Q: What does GGA-PBEsol give for orthorhombic Ba1 Ga2 In2 Mg4 Sr1 in No. 38?
A: The density of states within about 0.4 eV of the Fermi level is 0.518 states/eV per atom, the shear modulus (Hill average) is 26.18 GPa, the Young's modulus (Hill average) is 64.51 GPa, the highest zone-centre vibration of the computed cell is 235.4 cm⁻¹, the energy of mixing from BaMg2InGa and SrMg2InGa in the I4mm structure is 2.265 meV/atom and the Poisson's ratio (Hill average) is 0.232.